| Formula | Space group | Functional | Remark | E_form [eV/atom] |
|---|---|---|---|---|
| PdMoHf4 | P4/mmm, #123 | r²SCAN+SOC | doubtful: it includes the strain energy of another functional's geometry | -0.2 |